formula  space group  case  method  remark  result
CsCl-type NiAl(110) under a thin melt-quenched SiC layer  -  layer of 43 atoms per nm², mean of 2 samples, 93 Å² surface cell  PBEsol + Boltzmann transport  the same calculation in r2SCAN missed its lab check on pure metals; a learned potential made the layer  complement of the specularity parameter, 1 - p (0 for specular scattering) 0.972; dρ/d(1/t) per surface in the thick-film limit, averaged over transport directions 13.39 μΩ cm nm; Δρ·d per surface, thick-film limit, I ∥ [001] 8.97 μΩ cm nm; Δρ·d per surface, thick-film limit, I ∥ [1-10] 17.84 μΩ cm nm
near-interfacial V_O in an amorphous Al2O3/InGaZn4O7 bilayer, both layers amorphous  -  at a depth of 0.2 Å in amorphous InGaZn4O7 from interface 2  DFT (r2SCAN)  one site in one model; shallow levels aren't counted; a lower structure may be missing  stable charge state q for any EF in the a-InGaZn4O7 gap 2 e
excess Sb atom dissolved in methylated organosilicate (SiCOH), one –CH3 per Si  -  EF at midgap  r2SCAN+rVV10 on r2SCAN geometries  not checked against measurements; the glass is a bond-switching model  equilibrium charge state 0.00 e
Si2CN4  Aea2, no. 41  Al interstitial defect  DFT (r2SCAN)  -  shortest Al–N bond length, q = +3 1.93 Å; shortest Al–N bond length, q = +1 1.83 Å; shortest Al–N bond length, q = 0 1.92 Å; shortest Al–N bond length, q = -1 1.89 Å; shortest Al–N bond length, q = -3 1.96 Å; shortest Al–N bond length, q = -4 1.91 Å
pair of neutral Co and Te atoms in vacuum  -  most stable electronic state found, plus sign indicates excess positive charge on the Te side  scalar-relativistic r2SCAN  -  dipole moment with the atoms 0.3 Å apart -0.06 D; dipole moment with the atoms 0.35 Å apart 1.28 D; dipole moment with the atoms 0.4 Å apart 0.70 D; dipole moment with the atoms 0.45 Å apart -0.96 D; dipole moment with the atoms 0.5 Å apart -0.65 D; dipole moment with the atoms 0.6 Å apart -1.07 D
freestanding ZrO2 membrane with (110) faces and 6 cation layers, derived from the tetragonal P42/nmc polymorph  -  each surface loses 1 O per 26 Å² cell and gains 2 Cl per O lost, hkl referred to a 3.6 × 3.6 × 5.2 Å cell  one-shot HSE06 on r2SCAN+rVV10 orbitals and geometries  not checked against measurements; it may have no barrier to the lower form; only metastable; the k-mesh can miss a band edge  electron affinity χ referenced to the bulk CBM on the side with the higher vacuum level 3.95 eV; electron affinity E_vac − EC (bulk EC, lower of the two faces' vacuum levels) 3.93 eV
amorphous In-Zn oxide (In:Zn = 1:5)  -  O atom (neighbours Zn at 1.96 Å (which has 3 O), Zn at 2.00 Å (3 O), Zn at 2.08 Å (4 O), In at 2.46 Å (6 O), In at 2.63 Å (6 O); 2.84 Å from the defect) with the most spin in its sphere at an O vacancy (charge +1; the missing O was bonded to 4 Zn; nearest metals Zn at 1.8 Å, Zn at 1.9 Å, Zn at 2.0 Å, Zn at 2.5 Å and Zn at 3.2 Å)  LAK on r2SCAN geometries  a learned potential made the glass; this form is never the stable one in HSE06  local s spin magnetization inside the PAW sphere 0.007 electrons; p-electron spin moment of the atom within its PAW sphere 0.094 electrons
rutile TiO2  -  Ga substituting for Ti, charge +1, spin 1, about Cs symmetry, nucleus: O with 1 Ga at 2.02 Å and 2 Ti at 2.12 to 2.13 Å, with the most spin, mean of 2 alike  r2SCAN on HSE06 geometries  -  ¹⁷O CQ -12.0 MHz; net spin within the atom's Voronoi cell 0.791 electrons
amorphous In-Ga-Zn oxide (In:Ga:Zn = 4:1:1)  -  In atom (bonded to 6 O; 2.97 Å from the defect) at interstitial H (charge -1; as H on metal; nearest metals In at 1.9 Å, In at 2.0 Å, Ga at 2.8 Å, In at 3.0 Å and In at 3.1 Å)  HSE06 on r2SCAN geometries  such values missed their lab check, which had only other elements; a learned potential made the glass; usually not the lowest form at this charge  ¹¹⁵In NMR quadrupolar coupling parameter C_Q -186 MHz
gas-phase reaction Si(iBu)4 → SiH(iBu)3 + Me2C=CH2  -  -  transition-state theory on r2SCAN-D4//PBE0-D3(BJ)  not checked against measurements  log10 k∞ (s⁻¹) at 200 °C -21.2; log10 k∞ (s⁻¹) at 300 °C -15.0; log10 k∞ (s⁻¹) at 400 °C -10.6
the reaction EtCpH* → (EtCp)* + H* on Al/Ni-terminated NiAl(110)  -  EtCpH: 1-ethylcyclopentadiene  harmonic transition-state theory on r2SCAN+rVV10//rev-vdW-DF2  the same calculation in rev-vdW-DF2 missed its lab check on barriers  log10(kf/s⁻¹) at 200 °C 8.9; log10(kf/s⁻¹) at 300 °C 9.7; log10(kf/s⁻¹) at 400 °C 10.3; log10 of the backward rate constant in site⁻¹ s⁻¹ at 300 °C and unit coverages 5.1; log10 of the reactive sticking probability at 300 °C -0.5
amorphous InZnO_x (In/Zn = 1/3)  -  O atom (neighbours Zn at 1.94 Å (which has 4 O), Zn at 2.02 Å (5 O), Zn at 2.03 Å (4 O), Zn at 2.07 Å (4 O)), pristine, quenched model 2  DFT (r2SCAN)  not checked against measurements; a learned potential made the glass  O 1s BE shift (initial state only) vs. mean O BE of the defect-free film 0.40 eV
CHF3 adsorbed on hydroxylated bixbyite Y2O3(111), with 3.1 bridging OH per nm²  -  coverage 0.52 per nm², intact  HSE06-D3//r2SCAN+rVV10  not checked against measurements  adsorbate binding energy Eb (more negative = stronger binding) -0.52 eV
one H atom captured in an O vacancy in a-InGaZnO_x (In:Ga:Zn = 2:3:1)  -  charge +1, H coordinated by Ga at 1.62 Å and In at 2.42 Å, nearest-neighbour O of H at 2.85 Å  DFT (r2SCAN)  a learned potential made the glass; this method's wavenumbers just missed their lab check  highest harmonic wavenumber of H 1636 cm^-1; q_Bader(H) -0.48 e
C-substituted Pca2₁ HfO2, 3.12% of cation sites  -  cell and ions relaxed to zero stress, single Hf31CO64 SQS cell, single-domain state, 1 along the long axis, 3 along P measured from the fluorite phase  DFT (r2SCAN)  not checked against measurements  piezoelectric strain constant d33 -0.9 pm/V; piezoelectric strain constant d31 -3.7 pm/V; piezoelectric strain constant d32 -1.8 pm/V; piezoelectric strain constant d15 -3.3 pm/V; piezoelectric strain constant d24 5.8 pm/V; film piezoelectric modulus d33,f under substrate clamping, along c -2.44 pm/V
Σ5 (210)[001] symmetric tilt grain boundary in bcc Ta  -  -  RPBE  the same calculation in r2SCAN missed its lab check; may depend on the cell's size  GB energy 1.314 J/m2